Simulation summary

hybrid DFT (HSE06) gives a 2D slab of BiSb2ScSe2Te4 (remark: doubtful) an electron affinity (EA) of 4.47 eV.